Relaxed structures from a DFT study of an O vacancy near the interface of Al2O3 on As-terminated In0.5Ga0.5As(001)

They can include metastable forms and reference structures, such as a clean host or a free molecule. Learned potentials proposed many of the starting structures, and made any amorphous part.

A periodic cell (Al58As56Ga24H4In24O80), relaxed in HSE06:
246
Lattice="11.849 0 0 0 11.7451 0 -0.5169 -0.4714 31.2563" pbc="T T T"
As 0.927 0.738 0.205
As 7.946 2.081 0.228
As 4.15 4.727 0.198
As 8.114 7.745 0.27
As 10.665 4.845 0.4
H 5.253 5.756 0.392
As 0.672 6.511 0.508
As 3.458 9.337 0.629
As 9.593 9.695 0.643
In 11.809 2.758 1.555
In 5.787 8.729 1.557
Ga 2.652 11.469 1.589
Ga 8.521 0.01 1.739
In 5.716 2.945 1.673
Ga 2.632 5.721 1.901
Ga 9.005 5.937 1.857
In 11.684 8.617 1.888
As 4.11 1.306 3.004
As 10.091 1.39 3.101
As 7.383 4.413 3.104
As 4.193 7.198 3.181
As 7.25 10.181 3.203
As 1.416 4.119 3.29
As 1.393 10.14 3.295
As 10.139 7.284 3.512
Ga 8.693 2.833 4.574
In 5.657 11.67 4.639
Ga 2.848 2.726 4.673
In 5.721 5.722 4.689
Ga 2.808 8.646 4.674
In 11.591 11.625 4.665
In 11.724 5.647 4.775
Ga 8.652 8.755 4.766
As 1.419 1.298 6.127
As 7.321 1.366 6.078
As 4.132 10.158 6.143
As 4.176 4.207 6.159
As 10.03 4.232 6.158
As 1.452 7.19 6.167
As 7.284 7.231 6.163
As 10.046 10.185 6.2
Ga 8.672 -0.083 7.603
In 5.767 2.777 7.648
In 11.678 2.781 7.601
Ga 2.798 5.705 7.603
Ga 8.677 5.756 7.604
In 5.719 8.707 7.648
In 11.668 8.662 7.618
Ga 2.763 11.592 7.628
As 4.15 1.309 9.102
As 10.067 1.336 9.071
As 1.407 4.273 9.071
As 7.326 4.297 9.1
As 4.137 7.181 9.071
As 10.049 7.208 9.088
As 1.405 10.131 9.104
As 7.332 10.187 9.089
Ga 2.781 2.81 10.535
Ga 8.723 2.824 10.523
In 11.628 5.71 10.549
Ga 2.769 8.623 10.546
In 5.756 -0.128 10.609
In 11.654 -0.13 10.555
In 5.703 5.741 10.582
Ga 8.694 8.713 10.56
As 1.383 1.388 11.995
As 7.364 1.411 12.024
As 1.362 7.174 12.011
As 7.301 7.233 12.013
As 4.185 10.055 11.995
As 10.081 10.167 12.05
As 4.129 4.246 12.063
As 10.08 4.215 12.05
Ga 2.797 -0.149 13.307
Ga 8.656 5.715 13.408
Ga 8.761 -0.015 13.487
Ga 2.677 5.679 13.491
In -0.185 8.66 13.516
In -0.167 2.797 13.605
In 5.796 2.846 13.562
In 5.751 8.647 13.603
As 4.143 1.255 14.799
As 1.431 10.256 14.823
As 4.014 7.125 14.946
As 9.972 7.146 14.876
As 7.405 10.278 14.898
As 10.13 1.348 15.148
As 1.381 4.259 15.145
As 7.314 4.424 15.063
Ga 8.786 8.79 16.313
Ga 2.853 8.87 16.287
In 5.629 -0.189 16.38
Ga 2.78 2.539 16.413
Ga 8.703 2.939 16.477
In 11.523 5.796 16.489
In -0.08 -0.22 16.61
In 5.52 5.728 16.586
As 0.742 7.992 17.494
As 6.581 7.984 17.518
H 8.443 0.328 17.743
As 2.132 0.587 17.784
As 7.332 1.362 17.775
As 4.575 3.511 17.759
As 10.646 9.484 17.913
As 4.685 9.61 17.872
As 9.992 4.511 18.247
H 1.063 7.698 18.945
Al 3.015 3.947 19.445
O 9.605 -0.246 19.771
O 1.415 4.656 19.753
O 6.884 5.909 19.834
Al -0.164 3.743 19.867
Al 6.921 7.852 19.916
O -0.003 1.958 19.976
Al 8.638 5.718 19.981
Al 1.571 1.053 20.083
Al 7.476 1.741 20.205
O 6.95 9.621 20.212
O 4.526 0.359 20.32
O 8.778 7.491 20.41
Al 10.412 1.039 20.528
O 9.144 2.326 20.538
O 3.829 5.163 20.56
Al 8.337 10.676 20.559
Al 5.63 10.827 20.625
O 2.753 2.498 20.667
O 6.108 2.794 20.718
Al 4.51 1.968 20.769
Al 5.479 5.754 20.88
O 7.124 0.171 20.965
Al 2.138 5.836 21.04
O 5.453 7.52 21.092
O 1.13 -0.128 21.273
O 2.638 7.517 21.394
O 11.144 3.881 21.584
O 8.746 4.957 21.605
O 0.399 6.381 21.592
Al 9.833 8.253 21.677
O -0.314 8.884 21.849
O 9.138 9.879 21.919
Al 9.352 3.324 22.022
Al 4.137 8.329 22.003
O 4.733 10.046 22.017
O 10.513 0.722 22.304
O 6.247 5.132 22.407
Al 1.082 7.849 22.367
Al 0.639 10.404 22.37
O 4.421 2.66 22.504
Al 6.189 3.329 22.468
O 1.999 4.761 22.499
Al 0.2 4.981 22.627
O 7.806 2.554 22.657
Al 2.713 3.189 22.724
Al 7.93 5.889 22.921
O 9.26 7.17 22.998
O 1.935 9.393 23
O 1.238 2.431 23.298
Al 9.757 10.829 23.284
Al 11.426 1.81 23.366
Al 4.787 10.991 23.579
O 10.124 2.988 23.674
O 4.097 7.733 23.711
O 5.894 0.753 23.756
O 11.448 10.724 23.849
O 8.463 0.006 24.024
Al 7.482 1.474 24.017
O 3.541 0.528 24.121
O 1.24 7.292 24.066
O 6.118 3.164 24.316
O -0.4 5.174 24.312
O 7.078 7.025 24.265
Al 4.642 1.954 24.435
O 8.326 4.849 24.379
O 6.107 10.007 24.377
Al 2.565 8.573 24.525
O 9.036 9.426 24.547
O 3.218 3.298 24.614
Al 8.796 7.704 24.642
Al 5.372 7.181 24.785
O 3.732 9.978 24.839
Al 9.968 4.282 24.89
O 0.016 1.38 25.029
Al 7.693 10.438 24.962
Al 6.674 4.657 25.09
Al 1.539 2.394 25.199
O 5.09 5.479 25.255
Al 0.817 6.094 25.312
Al 0.058 -0.332 25.458
Al 2.995 -0.297 25.662
O 7.904 1.669 25.804
Al 3.573 4.628 25.802
O 2.486 5.957 25.936
O 9.575 6.973 25.973
Al 5.299 9.846 25.995
O 1.017 3.709 26.222
O 2.444 1.286 26.295
O 4.937 1.983 26.259
O 5.288 8.088 26.313
O 2.141 8.538 26.272
O 9.872 3.446 26.436
O 10.365 0.05 26.459
Al 9.545 1.652 26.585
O 7.088 10.232 26.595
Al 6.559 2.352 26.741
O 6.818 4.115 26.736
O 0.305 6.724 26.895
O 4.398 11.113 26.868
Al 10.589 7.541 27.258
O 11.126 9.242 27.326
O 3.502 3.87 27.442
Al 1.102 9.594 27.353
Al 3.504 2.048 27.528
Al 2.13 7.03 27.456
Al 1.109 3.666 27.965
Al 10.622 10.849 27.961
Al 5.2 7.619 28.052
O 3.809 6.549 28.248
Al 9.686 3.704 28.284
Al 6.75 4.847 28.339
Al 7.685 10.017 28.257
O 0.488 11.153 28.326
O 9.374 1.93 28.355
O 6.896 2.04 28.409
O 6.577 6.579 28.427
O 8.385 8.461 28.394
O 1.86 2.144 28.609
O 1.79 8.474 28.633
Al 4.752 11.232 28.63
O 11.349 4.092 28.665
O 1.671 5.284 28.711
O 9.043 11.122 28.693
O 8.457 4.908 28.752
O 10.34 6.74 28.839
O 4.71 9.166 28.774
O 4.454 1.346 28.889
Al 3.594 4.906 28.966
O 6.545 11.185 28.995
Al 8.434 6.854 29.103
Al 7.993 0.815 29.18
O 5.415 4.103 29.204
O 2.989 11.051 29.194
Al 1.57 0.476 29.34
Al -0.099 5.705 29.368
Al 3.071 9.287 29.579
Al 5.669 2.365 29.683
H 9.494 9.432 30.47

A periodic cell (Al116As112Ga48H8In48O161), relaxed in HSE06:
493
Lattice="11.849 11.7451 0 -11.849 11.7451 0 -0.5169 -0.4714 31.2563" pbc="T T T"
As 4.158 4.735 0.196
As -10.908 12.482 0.218
As 0.929 12.467 0.212
As -3.903 13.812 0.232
As 7.943 13.804 0.236
As 4.153 16.472 0.199
As -3.73 7.729 0.277
As -3.725 19.479 0.271
As -1.192 4.839 0.398
H 5.259 5.768 0.384
As -1.2 16.582 0.395
H 5.253 17.506 0.384
As 0.674 6.504 0.502
As 0.668 18.245 0.491
As 3.462 9.348 0.627
As -8.383 9.36 0.628
As -2.249 9.684 0.644
As 9.605 9.688 0.643
In -6.059 8.722 1.545
In 5.793 8.721 1.543
In -0.048 14.496 1.549
In -0.039 2.756 1.555
Ga -9.181 11.485 1.606
Ga 2.661 11.474 1.602
Ga -3.324 11.746 1.746
In -6.117 14.699 1.659
In 5.727 14.695 1.664
Ga 8.53 11.745 1.75
Ga 2.635 5.722 1.902
Ga -2.842 5.928 1.872
In -0.154 8.611 1.885
Ga 2.628 17.466 1.898
Ga -2.84 17.674 1.872
In -0.146 20.355 1.877
As -7.721 13.072 3.007
As 4.121 13.065 3.005
As -4.466 4.404 3.114
As -1.761 13.135 3.105
As 10.092 13.138 3.105
As -4.466 16.153 3.114
As 4.193 7.203 3.179
As -4.603 10.173 3.202
As 7.246 10.172 3.202
As 4.188 18.945 3.175
As 1.423 4.115 3.288
As 1.397 10.135 3.297
As 1.418 15.855 3.282
As 1.399 21.882 3.294
As -1.704 7.287 3.515
As -1.701 19.038 3.511
In -6.189 11.671 4.635
In 5.658 11.67 4.634
Ga -3.155 14.575 4.588
Ga 8.695 14.573 4.589
In 5.72 5.726 4.687
Ga 2.806 8.643 4.684
In -0.258 11.62 4.661
In 11.593 11.62 4.66
Ga -8.993 14.473 4.683
Ga 2.852 14.472 4.68
In 5.717 17.47 4.683
Ga 2.805 20.388 4.681
In -0.122 5.644 4.767
Ga -3.199 8.754 4.77
Ga 8.653 8.755 4.77
In -0.124 17.389 4.762
As -7.717 10.164 6.139
As 4.132 10.164 6.142
As -10.425 13.034 6.125
As 1.422 13.033 6.125
As -4.528 13.102 6.083
As 7.321 13.101 6.083
As -1.815 4.238 6.16
As 4.179 4.216 6.164
As -4.564 7.223 6.162
As 1.452 7.18 6.172
As -1.805 10.189 6.202
As 10.045 10.191 6.202
As -1.816 15.984 6.159
As 4.177 15.959 6.161
As 1.451 18.924 6.168
As -4.561 18.97 6.164
In -0.167 2.778 7.592
Ga 2.797 5.704 7.616
Ga -3.171 5.754 7.614
In -6.13 8.706 7.637
In -0.182 8.661 7.611
In 5.72 8.707 7.639
Ga -9.084 11.59 7.639
Ga 2.764 11.59 7.639
Ga -3.176 11.66 7.616
Ga 8.673 11.659 7.616
In -6.081 14.521 7.646
In -0.169 14.524 7.592
In 5.767 14.521 7.644
Ga 2.796 17.448 7.614
Ga -3.17 17.5 7.615
In -0.181 20.405 7.61
As -4.521 4.288 9.103
As 1.406 4.261 9.074
As -1.8 7.213 9.09
As 4.139 7.188 9.073
As -10.444 10.121 9.105
As 1.405 10.121 9.106
As -4.519 10.177 9.09
As 7.33 10.177 9.091
As -7.698 13.059 9.106
As -1.78 13.087 9.073
As 4.151 13.059 9.106
As 10.07 13.087 9.073
As -4.521 16.034 9.104
As 1.406 16.007 9.073
As 4.138 18.933 9.071
As -1.799 18.959 9.091
Ga -3.124 2.821 10.535
Ga 2.78 2.807 10.548
In -0.222 5.706 10.543
In -0.195 11.613 10.55
Ga -3.124 14.566 10.536
Ga 2.779 14.553 10.547
In -0.222 17.452 10.544
In -0.194 -0.133 10.55
In 5.703 5.74 10.577
Ga 2.77 8.621 10.557
Ga -3.156 8.711 10.569
Ga 8.694 8.711 10.571
In -6.094 11.612 10.603
In 5.755 11.613 10.603
In 5.703 17.485 10.575
Ga 2.77 20.365 10.556
As -4.55 7.226 12.013
As 1.364 7.162 12.012
As -7.667 10.059 12
As 4.182 10.06 12
As -10.468 13.124 12
As -4.485 13.144 12.025
As 1.379 13.124 11.998
As 7.364 13.144 12.025
As 1.364 18.908 12.012
As -4.549 18.97 12.015
As -1.767 4.218 12.055
As 4.129 4.252 12.066
As -1.77 10.171 12.051
As 10.079 10.172 12.052
As -1.768 15.964 12.055
As 4.128 15.998 12.064
Ga -9.056 11.594 13.322
Ga 2.792 11.595 13.32
Ga -3.195 5.714 13.416
Ga -3.195 17.458 13.419
Ga 2.675 5.675 13.505
In -0.186 8.657 13.503
Ga -3.091 11.727 13.499
Ga 8.759 11.728 13.499
Ga 2.675 17.42 13.504
In -0.186 20.402 13.504
In -0.166 2.793 13.605
In -6.099 8.646 13.596
In 5.75 8.645 13.595
In -0.167 14.539 13.604
In -6.055 14.584 13.553
In 5.793 14.586 13.551
As -10.425 10.244 14.826
As 1.423 10.245 14.825
As -7.701 12.999 14.805
As 4.143 13.004 14.802
As -1.874 7.15 14.873
As 4.012 7.133 14.947
As -4.447 10.267 14.901
As 7.401 10.268 14.901
As -1.874 18.895 14.874
As 4.013 18.879 14.947
As -4.543 4.417 15.058
As -1.715 13.089 15.15
As 1.384 15.991 15.148
As -4.541 16.157 15.061
As -1.714 1.344 15.151
As 1.387 4.244 15.151
Ga -3.065 8.781 16.318
Ga 8.783 8.781 16.317
Ga -9.002 8.868 16.298
Ga 2.845 8.868 16.297
In -6.219 11.548 16.385
In 5.623 11.55 16.376
Ga -9.062 14.273 16.428
Ga 2.783 14.277 16.426
Ga -3.148 2.938 16.471
In -0.324 5.794 16.483
Ga -3.145 14.679 16.476
In -0.326 17.538 16.485
In 5.516 5.724 16.574
In -11.931 11.516 16.615
In -0.084 11.516 16.614
In 5.516 17.473 16.578
As -5.272 7.98 17.521
As 0.736 7.99 17.501
As 6.574 7.979 17.515
As 0.737 19.733 17.503
H -3.406 12.071 17.744
H 8.428 12.081 17.736
As -9.719 12.317 17.789
As 2.126 12.321 17.786
As -4.516 13.104 17.775
As 7.318 13.115 17.764
As -7.266 15.257 17.766
As 4.573 15.265 17.767
As -1.207 9.474 17.921
As -7.16 9.6 17.877
As 4.689 9.602 17.874
As -1.207 21.218 17.921
As -1.856 16.253 18.249
As -1.859 4.516 18.251
H 1.053 7.691 18.951
H 1.052 19.434 18.954
Al 3.015 3.947 19.441
Al 3.01 15.702 19.449
O 1.413 4.656 19.749
O 9.598 11.512 19.745
O -4.967 5.907 19.836
O -2.242 11.497 19.768
O 1.411 16.41 19.761
O -4.965 17.649 19.83
Al -0.166 3.747 19.863
Al 6.917 7.846 19.909
Al -4.929 7.852 19.917
Al -0.163 15.49 19.869
O -0.007 1.961 19.963
Al -3.212 5.718 19.981
O -0.001 13.704 19.98
Al -3.211 17.459 19.976
Al -10.282 12.798 20.081
Al 1.571 12.794 20.082
O -4.897 9.62 20.21
O 6.942 9.617 20.196
Al -4.368 13.483 20.203
Al 7.462 13.49 20.191
O -7.316 12.105 20.314
O 4.515 12.102 20.318
O -3.074 7.49 20.412
O -3.073 19.234 20.401
Al -1.451 1.055 20.504
O -2.721 2.338 20.524
Al 8.328 10.677 20.518
Al -1.434 12.783 20.527
O -2.7 14.07 20.538
O 3.827 5.161 20.561
Al -3.509 10.674 20.557
Al -6.215 10.827 20.626
Al 5.62 10.822 20.611
O 3.825 16.914 20.567
O -9.095 14.243 20.665
O 2.747 14.245 20.665
O -5.733 14.539 20.715
O 6.096 14.54 20.713
Al -7.333 13.716 20.759
Al 4.5 13.712 20.763
Al 5.48 5.749 20.878
Al -6.372 5.755 20.881
O 7.117 11.914 20.942
Al 2.135 5.834 21.035
O -4.72 11.915 20.966
O -6.394 7.519 21.096
O 5.451 7.515 21.086
Al 2.137 17.587 21.053
O -10.726 11.627 21.281
O 1.134 11.61 21.272
O 2.634 7.513 21.393
O 2.639 19.27 21.41
O -0.7 3.859 21.592
O -3.104 4.96 21.607
O 0.391 6.378 21.585
O -0.704 15.631 21.585
O -3.102 16.702 21.602
O 0.403 18.134 21.609
Al -2.015 8.249 21.677
Al -2.013 20 21.662
O -0.313 8.879 21.85
O -2.709 9.875 21.916
O 9.133 9.884 21.879
O -0.312 20.635 21.85
Al -2.515 3.323 22.017
Al -7.705 8.328 22.012
Al 4.136 8.321 21.998
O -7.111 10.045 22.018
O 4.728 10.039 22.008
Al -2.494 15.07 22.02
O -1.352 0.75 22.283
O -1.334 12.461 22.301
O -5.607 5.128 22.408
Al 1.078 7.84 22.371
Al 0.644 10.396 22.369
O -5.598 16.876 22.405
Al 1.085 19.603 22.386
Al 0.638 22.15 22.368
O 1.993 4.762 22.493
O -7.421 14.405 22.496
O 4.415 14.398 22.503
Al -5.653 15.073 22.464
Al 6.178 15.073 22.463
O 1.997 16.503 22.506
Al 0.195 4.984 22.624
O 7.792 14.297 22.648
Al 0.199 16.727 22.632
Al 2.723 3.195 22.711
O -4.037 14.299 22.657
Al 2.707 14.928 22.726
Al -3.925 5.891 22.923
Al -3.915 17.637 22.917
O -2.584 7.165 22.998
O -9.923 9.407 23.026
O 1.932 9.38 23.007
O -2.581 18.919 22.985
Al 9.728 10.857 23.227
Al -0.428 1.856 23.325
O 1.249 2.432 23.291
Al -2.086 10.826 23.278
O 1.236 14.164 23.302
Al -0.424 13.547 23.367
Al -7.048 10.987 23.581
Al 4.78 10.98 23.572
O -1.747 3 23.671
O -7.749 7.731 23.717
O 4.101 7.724 23.706
O -1.72 14.731 23.674
O -0.397 10.717 23.845
O -5.947 12.499 23.756
O 5.886 12.488 23.754
O -0.445 22.486 23.824
O -3.373 11.752 24.025
O 8.456 11.767 24.013
Al -4.359 13.215 24.015
Al 7.464 13.23 24.018
O 1.245 7.268 24.067
O -8.3 12.272 24.112
O 3.533 12.259 24.12
O 1.237 19.054 24.085
O -4.763 18.781 24.248
O -0.406 5.167 24.308
O -4.77 7.032 24.253
O -5.726 14.909 24.311
O 6.116 14.894 24.315
O -0.396 16.918 24.319
O -3.535 4.849 24.383
O -5.719 10.008 24.374
O 6.106 10.001 24.367
Al -7.202 13.7 24.429
Al 4.633 13.684 24.433
O -3.515 16.599 24.377
Al 2.567 8.554 24.525
O -2.799 9.424 24.547
O 9.031 9.439 24.516
O 3.228 3.314 24.599
Al -3.051 7.703 24.638
Al -9.27 8.581 24.553
O 3.217 15.023 24.616
Al -3.047 19.461 24.624
Al -6.472 7.178 24.786
Al 5.385 7.183 24.777
O -8.086 9.979 24.845
O 3.734 9.964 24.837
Al -1.892 4.289 24.892
Al 7.69 10.444 24.945
Al -1.875 16.024 24.89
O -0.01 1.42 25.003
Al -4.139 10.44 24.967
O 0.009 13.109 25.028
Al -5.181 4.642 25.093
Al -5.165 16.395 25.088
Al 1.545 2.413 25.185
Al 1.534 14.118 25.204
O 5.109 5.482 25.255
Al 0.83 6.057 25.316
O 5.092 17.216 25.253
Al 0.817 17.849 25.316
Al -11.967 11.482 25.395
Al 0.052 11.397 25.457
Al 2.994 11.431 25.662
Al -8.822 11.464 25.663
Al 3.591 4.631 25.796
O -3.938 13.413 25.803
O 7.891 13.412 25.808
Al 3.58 16.349 25.801
O 2.506 5.96 25.935
O -10.486 10.755 25.934
O 2.47 17.646 25.938
O -2.277 6.964 25.97
Al -6.536 9.844 25.991
Al 5.303 9.842 25.986
O -2.271 18.739 25.959
O 1.016 3.737 26.203
O 1.002 15.411 26.237
O -6.533 8.085 26.313
O 5.298 8.086 26.309
O 2.142 8.533 26.271
O 2.44 13.01 26.299
O -9.383 13.068 26.264
O -6.902 13.736 26.255
O 4.93 13.714 26.258
O 2.225 20.187 26.306
O -1.985 3.451 26.441
O -1.975 15.189 26.437
O -1.487 11.784 26.462
O 10.333 11.804 26.476
Al -2.333 1.669 26.6
O -4.749 10.236 26.598
O 7.095 10.237 26.582
Al -2.296 13.393 26.584
Al -5.281 14.095 26.741
Al 6.545 14.087 26.75
O 6.809 15.848 26.741
O -5.021 15.857 26.735
O 0.312 6.709 26.891
O -7.431 11.121 26.867
O 4.402 11.102 26.864
O 0.302 18.458 26.907
Al -1.252 7.529 27.247
Al -1.255 19.301 27.244
O -0.723 9.231 27.322
O -0.699 21 27.264
Al 1.142 21.307 27.334
O 3.5 3.872 27.438
Al 1.101 9.588 27.351
O 3.509 15.595 27.445
Al 2.137 7.027 27.452
Al -8.342 13.796 27.519
Al 3.498 13.775 27.531
Al 2.15 18.736 27.465
Al 1.118 3.67 27.953
Al -6.643 7.614 28.048
Al 5.207 7.618 28.047
Al -1.23 10.837 27.963
Al 10.632 10.831 27.979
Al 1.109 15.399 27.972
O 3.818 6.55 28.247
Al 7.69 10.016 28.244
O 3.83 18.272 28.246
Al -2.158 3.707 28.297
Al -5.097 4.841 28.341
Al -4.166 10.017 28.262
O 0.483 11.142 28.331
Al -2.157 15.448 28.284
Al -5.091 16.594 28.335
O -2.479 1.934 28.367
O -5.267 6.573 28.429
O 6.586 6.582 28.423
O -3.471 8.461 28.407
O 8.397 8.464 28.382
O -11.379 11.133 28.368
O -2.469 13.673 28.355
O -4.948 13.786 28.411
O 6.895 13.773 28.414
O 1.853 2.138 28.592
O 1.791 8.466 28.632
Al -7.095 11.233 28.628
Al 4.754 11.218 28.628
O 1.861 13.877 28.618
O 1.787 20.201 28.647
O -0.491 4.093 28.658
O 1.68 5.287 28.705
O -2.804 11.119 28.7
O 9.047 11.117 28.694
O -0.497 15.845 28.669
O -3.383 16.658 28.745
O 1.684 17.027 28.701
O -3.391 4.905 28.753
O -1.507 6.736 28.831
O -7.138 9.16 28.771
O 4.713 9.164 28.772
O -1.505 18.503 28.829
O -7.396 13.094 28.885
O 4.456 13.077 28.889
Al 3.602 4.907 28.962
O -5.304 11.187 28.999
O 6.549 11.176 28.99
Al 3.611 16.634 28.965
Al -3.416 6.851 29.102
Al -3.406 18.602 29.095
O -8.863 11.047 29.173
O 2.986 11.043 29.185
Al 7.99 12.55 29.188
Al -3.852 12.559 29.181
O -6.429 15.85 29.197
O 5.42 15.836 29.208
Al -10.289 12.212 29.334
Al 1.566 12.208 29.343
Al -0.087 17.47 29.337
Al -0.089 5.709 29.356
Al -8.779 9.286 29.573
Al 3.071 9.282 29.575
Al -6.18 14.11 29.679
Al 5.667 14.096 29.687
H -2.361 9.425 30.468
H -2.361 21.18 30.466
